{"formula": "NiAgCu4", "sg": "P-3m1", "case": "(11-20) surface, 7.8 Å film", "xc": "HISS", "remark": "doubtful: it includes the strain energy of another functional's geometry", "surface energy σ [J m-2]": 1.07}
{"formula": "TiMnIrGe", "sg": "F-43m", "xc": "PBEsol+SOC", "remark": "doubtful: the gap is so narrow that the bands may be crossed or inverted", "calculated electronic band gap [eV]": 0.11}
{"formula": "Ta₃As", "sg": "P1", "case": "neutral C interstitial defect, As-rich limit, 32-atom supercell", "xc": "PET-OMAD-S (machine-learned potential)", "defect formation enthalpy ΔH_f [eV]": 0.54}
{"formula": "CaAu₂AgAl₂ (11-20)", "sg": "P-3m1", "case": "8.9 Å thick layer", "xc": "r²SCAN+SOC", "remark": "doubtful: it includes the strain energy of another functional's geometry", "surface energy σ [J m-2]": 1.08}